| crystal | system | method | remark | result |
|---|---|---|---|---|
| pristine Co(0001) | ordered monolayer of the thiol C12H26S (R-SH → RS* + ½ H2, R = dodecyl), 4.76 molecules per nm², 1 per cell | optB88-vdW on rev-vdW-DF2 geometries | not checked against measurements | energy change per molecule on reaction of the gas with the uncoated surface (negative if energy is released) -2.99 eV |
| α-quartz SiO2(10-10) with 7.6 vicinal silanols per nm² | ordered monolayer of the aminosilane C8H21NSi (O-H* + R-SiMe2(NMe2) → O-SiMe2R* + HNMe2, R = butyl), 2.55 molecules per nm², 2 per cell | r2SCAN+rVV10 on rev-vdW-DF2 geometries | not checked against measurements | energy change per molecule on reaction of the gas with the uncoated surface (negative if energy is released) -1.00 eV |
| bare (100) surface of TiN | ordered monolayer of the sulfonic acid C10H5F17O3S (R-SO3H → RSO3* + ½ H2, R = 1H,1H,2H,2H-perfluorodecyl), 2.8 molecules per nm², 1 per cell | optB88-vdW on rev-vdW-DF2 geometries | not checked against measurements | energy change per molecule on reaction of the gas with the uncoated surface (negative if energy is released) -4.04 eV |
| diamond(111):H at full coverage (one H per topmost C atom) | ordered monolayer of the alkyne C10H18 (C-H* + R-C≡CH → C-CH=CHR*, R = octyl), 3.65 molecules per nm², 1 per cell | r2SCAN+rVV10 on rev-vdW-DF2 geometries | not checked against measurements | energy change per molecule on reaction of the gas with the uncoated surface (negative if energy is released) -1.89 eV |
| bare (10$\bar{1}$0) surface of GaN | ordered monolayer of the thiol C11H25NS (R-SH → RS* + H*, R = 11-aminoundecyl, H* on a surface anion), 3.04 molecules per nm², 1 per cell | BEEF-vdW on rev-vdW-DF2 geometries | not checked against measurements | energy change per molecule on reaction of the gas with the uncoated surface (negative if energy is released) -3.24 eV |
| pristine Rh(111) | ordered monolayer of the phosphonic acid C18H39O3P (R-PO(OH)2 → RPO3* + H2, R = octadecyl), 4.6 molecules per nm², 2 per cell | r2SCAN+rVV10 on rev-vdW-DF2 geometries | not checked against measurements | energy change per molecule on reaction of the gas with the uncoated surface (negative if energy is released) -2.50 eV; work function of the bare surface 5.25 eV |
| adsorbate-free rutile-type GeO$_2$(110) | ordered monolayer of the thiol C6H6S (R-SH → RS* + H*, R = phenyl, H* on a surface anion), 2.8 molecules per nm², 1 per cell | BEEF-vdW on rev-vdW-DF2 geometries | not checked against measurements; sensitive to the slab's thickness | energy change per molecule on reaction of the gas with the uncoated surface (negative if energy is released) -1.29 eV |
| bare Ti(0001) | ordered monolayer of the phosphonic acid C8H19O3P (R-PO(OH)2 → RPO3H* + ½ H2, R = octyl), 3.37 molecules per nm², 1 per cell | r2SCAN+rVV10 on rev-vdW-DF2 geometries | not checked against measurements; r2SCAN+rVV10's magnetism here may be an artefact; a packing that reacted further is lower, so the layer may not last; without spin, though the layer may be magnetic | energy change per molecule on reaction of the gas with the uncoated surface (negative if energy is released) -4.78 eV |
| pristine Ru(10$\bar{1}$0) | ordered monolayer of the amine C4H11N (R-NH2 → RNH2*, R = butyl), 4.36 molecules per nm², 1 per cell | rev-vdW-DF2 | not checked against measurements | energy change per molecule on reaction of the gas with the uncoated surface (negative if energy is released) -1.51 eV; grafting energy per unit area from the vapour onto the ungrafted surface (negative = favourable) -6.6 eV/nm²; work function of the bare surface 5.10 eV |
| bare wurtzite ZnO(10$\bar{1}$0) | ordered monolayer of the thiol C11H24S (R-SH → RS* + H*, R = undecyl, H* on a surface anion), 4.47 molecules per nm², 3 per cell | optB88-vdW on rev-vdW-DF2 geometries | not checked against measurements | energy change per molecule on reaction of the gas with the uncoated surface (negative if energy is released) -3.01 eV |
| pristine Pd(111) | ordered monolayer of the carboxylic acid C7H6O2 (R-COOH → RCOO* + ½ H2, R = phenyl), 4.36 molecules per nm², 2 per cell | BEEF-vdW on rev-vdW-DF2 geometries | not checked against measurements; r2SCAN+rVV10's magnetism here may be an artefact | energy change per molecule on reaction of the gas with the uncoated surface (negative if energy is released) -0.19 eV; work function of the bare surface 5.48 eV |
| bare Al(111) | ordered monolayer of the thiol C11H25NS (R-SH → RS* + ½ H2, R = 11-aminoundecyl), 4.84 molecules per nm², 1 per cell | optB88-vdW on rev-vdW-DF2 geometries | not checked against measurements; a thicker slab binds a little more weakly | energy change per molecule on reaction of the gas with the uncoated surface (negative if energy is released) -2.55 eV |